Task: estimate the r2SCAN+rVV10 result for an isolated HF molecule on unsupported graphene with a V10 pore (two fused hexagons removed) terminated by 8 H atoms, one per edge atom (at the TS for diffusion through the layer).
Answer: out-of-plane distance of the mass center from the middle plane of the sheet 0.71 Å, centre-of-mass distance from the centre of the defect measured parallel to the sheet 0.24 Å, angle between the line from the molecule's F to its H and the normal that points away from the sheet 94 degrees, net molecular charge (Bader) -0.03 e, shortest distance from the molecule's H to the sheet's H 1.72 Å and closest F(molecule)···H(sheet) contact 2.33 Å

Q: What does r2SCAN+rVV10 give for an isolated H2 molecule on a freestanding monolayer of hexagonal BN with a four-atom nanopore (one nitrogen atom and its three neighbors missing) whose 6 rim atoms are replaced by oxygen (at the equilibrium physisorption geometry)?
A: The out-of-plane distance of the mass center from the middle plane of the sheet is 2.08 Å, the centre-of-mass distance from the centre of the defect measured parallel to the sheet is 0.06 Å, the acute angle between the molecule's axis and the sheet's normal is 8 degrees, the net molecular charge (Bader) is 0.00 e, the closest H(molecule)···O(sheet) contact is 3.00 Å and the closest H(molecule)···B(sheet) contact is 3.33 Å.